Simulation summary

PBEsol gives ZrTa2Rh9 (space group P-3m1) (-1% uniaxial strain along [11-20]) a density of electronic states g(E) within roughly 0.4 eV on either side of the Fermi level of 0.677 states/eV per atom, an E_strained − E_unstrained of 1.978 meV/atom and a σ (uniaxial, tension positive) of -4.410 GPa.

WC predicts that perovskite Ti3AlC (+2.4% equibiaxial strain in (001), other strain components zero) (remark: without LO-TO splitting) has an ω_max(Γ) of 706 cm⁻¹.

DSH predicts that Ba3B2Sn3O12 (space group No. 189) has a calculated energy gap of 5.91 eV.

PBEsol gives BaMgB2O5 (space group No. 5) a min. optical phonon freq. at Γ (imag. as negative) of 105.9 cm⁻¹, a one-third of the trace of the high-frequency dielectric tensor of 2.901 and a long-wavelength refractive index n∞ averaged over polarisation directions of 1.703.